Calculated properties

DFT-PBEsol gives a neutral Cr-on-V antisite in VCr3 (P4/mmm) (32-atom cell) a density of states N(E) averaged over approximately EF ± 0.4 eV of 0.611 states/eV per atom. PBEsol+DMFT predicts that the (010) AgCoF4 surface (Cmmm) (film 14.5 angstroms in thickness) (remark: not the ground state) has a largest paramagnetic-state d-shell local moment at long times of 2.837 μ_B and an instantaneous d-shell moment (maximum over sites) of 2.866 μ_B. hybrid DFT (HSE06) gives the (110) Sr2PtH6 surface (Cmce) (film 10.2 angstroms in thickness) a calculated minimum direct energy gap of 2.874 eV. DFT-PBEsol predicts that Sn2PbTeO4Br2 (Amm2) has a transverse elastic wave velocity in the polycrystal of 1.937 km s⁻¹ and a Debye temperature from elastic constants of 240.2 K. DFT (r2SCAN) gives the (001) SrHN surface (Cmcm) (film 13.6 angstroms in thickness) a surface energy of 0.37 J m⁻². DFT (r2SCAN) gives the (100) TiPd3 surface (I4/mmm) (film 3.9 angstroms in thickness) a vacuum work function of 4.71 eV. DFT (r2SCAN) predicts that InGaAs2 (P4/mmm) has a mass density of 6.578 g/cm3, an average distance from each atom to its closest neighbor of 2.759 angstrom, a mean interatomic distance between indium and its 6 nearest neighbouring atoms of 2.763 angstrom and a mean interatomic distance between gallium and its 6 nearest neighbouring atoms of 2.763 angstrom. HSEsol gives the (10-10) TiNi2Si6 surface (P-3m1) (film 6.4 angstroms in thickness) a vacuum work function of 5.00 eV. mBEEF gives RbTlIn2I3Cl (Pm) an electron effective mass of 0.48 mₑ. PET-OMat-S (machine-learned potential) gives the (110) TaRu3Si2 surface (P4/mmm) (film 8.2 angstroms in thickness) a surface energy of 2.05 J m⁻². DFT (r2SCAN) predicts that the (11-20) CaCu2Al surface (R-3m) (film 12.6 angstroms in thickness) has a surface energy of 1.30 J m⁻². GAM gives the (11-20) surface of Y2PTe (R-3m) (6.1 Å film) (remark: doubtful) a density of states N(E) averaged over approximately EF ± 0.2 eV of 0.471 states/eV per atom.